Calculated properties

At the rev-vdW-DF2//r2SCAN+rVV10 level, the reaction PH3(g) → PH2* + H* (dissociative adsorption) at two neighbouring top atoms (bare C and bare C) on diamond (111) face with all other surface sites capped by H atoms (0.88 nm² cell) (remark: r2SCAN+rVV10 missed its lab check on barriers; a spin crossing wasn't calculated; its electronic state is in doubt) shows an E_a from the adsorbed state of -0.02 eV, a reverse activation barrier E_a(rev) of 3.17 eV and an E_a,overall (largest energy increase from any state to a later one) of 0.00 eV. According to ωB97X-D3(BJ), the gas-phase oxidative addition RhH(PF3)3 + NH3 → RhH2(NH2)(PF3)3 (remark: a species has a lower, rearranged form; a species is a high-lying triplet, not what would really form) has a N–H distance in the product (broken bond) of 2.94 Å, a MBO(N···H) for the cleaved bond in the product of 0.00, a length of the new rhodium–nitrogen bond in the reaction product of 2.66 Å, a Mayer's bond order for the new rhodium-nitrogen bond in the reaction product of 0.14, a length of the new rhodium–hydrogen bond in the reaction product of 1.61 Å and a Mayer's bond order for the new rhodium-hydrogen bond in the reaction product of 0.85. At the PW6B95-D3(BJ)//ωB97X-D3(BJ) level, the gas-phase insertion pathway from Sn(CH₃)₄ + GeH₂ to Sn(GeH₂CH₃)(CH₃)₃ shows an enthalpy change from reactants to products at 298 K of -199.0 kJ/mol. At the r2SCAN+rVV10 level, a missing sulfur atom with 2 added fluorine atoms near the monolayer-MoS₂/amorphous-Al₂O₃ interface (1.5 Å into the monolayer MoS2 from interface 1) (remark: one site in one model; includes a wider rearrangement of the stack; an unsure charge correction; its depth differs with its charge; not checked against measurements) shows an energy required to remove 2 F as free atoms, with the charge staying at -2 of 8.50 eV. According to r2SCAN, an O atom (bonded to 2 In and 1 Ga; 2.88 Å from the defect) at an O vacancy holding one H (charge -1; as H on metal; the missing O was bonded to 3 Ga; nearest metals Ga at 1.8 Å, Ga at 1.8 Å, Ga at 2.0 Å, Ga at 3.3 Å and Ga at 3.6 Å) in amorphous In-Ga-O with In:Ga = 1:5 (remark: not checked against measurements; a learned potential made the glass; metals trap two of the electrons, and in HSE06 such forms are almost never as stable as charge +1; without the cell's charged background, about 0.2 eV higher per unit of positive charge; with the core hole its sign may differ) has an initial-state chemical shift of the O 1s binding energy from its mean in the defect-free film of -0.74 eV and an initial-state chemical shift of the O 1s XPS binding energy from the same atom's defect-free value of -0.39 eV. At the PBEsol level, (La + P)-doped rutile TiO₂ (16-f.u. cell, Ti sites substituted with 1 La and 1 P) (lowest arrangement found, stress-free, space group P1) (remark: not checked against measurements; the rutile cell is partly reconstructed; the rutile cell can't hold a distortion that may lower it) shows an ω_min of the optical phonons at Γ (48-atom cell, nonanalytic term excluded) of 44 cm-1 and a maximum optical phonon frequency at Γ (48-atom cell, LO–TO splitting neglected) of 1061 cm-1. According to TASK, substitutional C on the Si site with added H near the SiO₂/4H-SiC{0001} interface (3.8 Å into the 4H-SiC from interface 2, the C face, (000-1), of 4H-SiC against SiO2) (remark: one site in one model; the passivant doesn't stay bonded at the defect; the same calculation in HSE06 missed its lab check) has an ε(+1/0) − E_VBM, 4H-SiC of 1.20 eV and an ε(0/-1) − E_VBM, 4H-SiC of 2.44 eV. According to r2SCAN, a Ga atom (bonded to 4 O; 3.19 Å from the defect) at an O vacancy with one H 2.5 Å away (charge -1; as H on metal; the missing O was bonded to 3 In; the metals nearest to the vacant site are In at 1.6 Å, In at 1.9 Å, In at 2.2 Å, Ga at 3.2 Å and In at 3.5 Å) in amorphous In-Ga-O with In:Ga = 1:1 (remark: not checked against measurements; a learned potential made the glass; metals trap two of the electrons, and in HSE06 such forms are almost never as stable as charge +1; without the cell's charged background, about 0.2 eV higher per unit of positive charge; with the core hole its sign may differ) has an initial-state chemical shift of the Ga 1s binding energy from its mean in the defect-free film of 0.24 eV and an initial-state chemical shift of the Ga 1s XPS binding energy from the same atom's defect-free value of -0.01 eV. At the r2SCAN+rVV10 level, the reaction Si-O + H2O → Si-OH + H-O of one molecule with one Si-O bond in amorphous TiSi2O6 (at one 1.61 Å bond picked as typical, with the attacked Si bonded to 4 O, and the leaving O to 2 Si at an angle of 134° to the bond, at the transition state) (remark: a learned potential made the glass; other bonds change too; the attacked bond doesn't fully break) shows an attacked-Si Bader charge of 3.23 e, a QTAIM charge of the leaving O atom of -1.52 e, a net atomic charge of the molecule's O from Bader analysis of -1.30 e and a q_Bader(transferred H) of 0.68 e. According to r2SCAN on HSE06 geometries, a Ru dopant on a Zr site (RuZr) in monoclinic ZrO₂ (charge -1, spin 1/2, about C1 symmetry, nucleus: Zr with 7 O at 2.05 to 2.29 Å, 3.33 Å from the atom with the most spin) (remark: hardly checked against measurements for such a metal; the isotropic part lacks core polarization; in a test radical the isotropic part was over 25% off the all-electron value) has an anisotropic component (A∥ − A_iso)/2 of the ⁹¹Zr hyperfine tensor of -0.74 MHz. At the r2SCAN+rVV10 level, the etch step (*Si)(*SiH)Si(OH)2 + HF(g) → (*Si)SiF(OH)2 + *SiH2 (HF breaking the Si-Si chain bond; once the site has reacted with 1 H2O) on H-covered Si(110) with one adatom bound to each topmost Si (1.25 nm² cell) shows a product Si-F bond length (new bond) of 1.64 Å and a product Si-H bond length (new bond) of 1.49 Å. According to LC-ωPBE-D3(BJ)/SMD//B3LYP-D4, the aqueous cleavage of the Zn-S bond of Zn(OH)(H2O)2-SH (a cluster model of ZnS) by HF (3 further explicit waters, etchant at 1 mol/L, a path on which the metal first binds the new group) (remark: this method missed its lab check; includes the metal's uptake of water; the metal may hold too few waters) has a free energy of the pre-reaction complex with respect to the isolated reactants at 25 °C of -35.1 kJ/mol, a first transition-state free energy referenced to the reactants at infinite separation (zinc–fluorine bond formation, 25 °C) of -2.2 kJ/mol, a G(intermediate) − G(separated reactants) at 25 °C (bond intact, new non-aqua ligand on the metal) of -37.4 kJ/mol, a free energy of the second transition state (Zn–S bond breaking) relative to the isolated reactants at 25 °C of 37.1 kJ/mol and a Gibbs free energy of the product complex relative to the separated reactants at 25 °C of 20.1 kJ/mol.